At the DFT-LDA level, a silicon atom occupying a gallium lattice site (Si_Ga) (next to 1 As and 3 Sb) in ordered GaAs0.5Sb0.5 (#31) (1 out of 16) (remark: doubtful: it includes the strain energy of another functional's geometry) shows a substitution energy of 1.27 eV. According to r2SCAN meta-GGA, a cadmium atom occupying a copper lattice site (Cd_Cu) in CuHgF5 (#12) (1 out of 4) has a substitution energy of -0.54 eV. According to HSE06 hybrid DFT, Li2HgSnS3Te (#8) has a hole mass (harmonic mean over directions) of 0.835 m_e. At the DFT-LDA level, the (110) surface of Mn2IrAl (F-43m) (4.1 Å film) shows a work function of 4.16 eV. At the optB86b-vdW level, the neutral oxygen interstitial (O_i) in YInAl2N4 (#82) (40-site supercell, all Δμ = 0 relative to the elemental phases) (remark: doubtful: it includes the strain energy of another functional's geometry) shows a formation energy of -0.38 eV. At the r2SCAN meta-GGA level, Bi2O3 (Pbcn) shows a formation energy of -1.28 eV/atom. As measured, Bi2O3 (P21/c) has a formation enthalpy of -137.1 kcal/mol (291 K). At the DFT (PBEsol) level, WCo(10-10) surface (#166) (6.2-Å-thick slab) shows a surface energy of 2.82 J/m2. According to r2SCAN meta-GGA, CrIrAl2 (#225) has a volume of 13.7 Å³/atom.